First-principles data

| compound | functional | remark | migration barrier of the W vacancy (along [1-10]) [eV] | migration barrier of the W vacancy (along [33-2]) [eV] | migration barrier of the W self-interstitial (along [1-10]) [eV] | migration barrier of the W self-interstitial (along [33-2]) [eV] |
|---|---|---|---|---|---|---|
| W self-diffusion along the Σ11 (113)[1-10] symmetric tilt grain boundary in bcc W | DFT-PBEsol | the same calculation in r2SCAN missed its lab check | 1.77 | 1.77 | 1.01 | 1.51 |